Calculated properties

When LaS$_2$ (Immm) is calculated with r2SCAN meta-GGA, the heat of formation is -2.13 eV/atom. As measured, LaS2 (phase not stated) has a formation enthalpy of -156.7 kcal/mol (298 K).
We ran HSE06 hybrid DFT on a sheet of CaTlTeI (R3m) (1 layer) (remark: doubtful: it includes the strain energy of another functional's geometry) and found that its heat of formation is -1.26 eV/atom.
When Mo2Sb3 (C2/m) is calculated with r2SCAN meta-GGA, the heat of formation is 0.01 eV/atom.
When Br$_2$Cs$_4$O (I4/mmm) is calculated with vdW-DF-C09 (remark: doubtful: it includes the strain energy of another functional's geometry), the heat of formation is -1.85 eV/atom.
When CaIn$_4$N$_4$Zn$_3$ (I4mm) is calculated with DFT (PBEsol), the heat of formation is 0.15 eV/atom.
We ran vdW-DF3-opt1 on Ag$_8$Cu (P-1) (remark: doubtful: it includes the strain energy of another functional's geometry) and found that its heat of formation is 0.04 eV/atom.
When La2CuPd5Ni4 (Cmmm) is calculated with MACE-MPA-0 (machine-learned potential), the heat of formation is -0.42 eV/atom.
When BiMg$_5$ (R32) is calculated with HSE06 hybrid DFT (remark: doubtful: it includes the strain energy of another functional's geometry), the heat of formation is -0.04 eV/atom.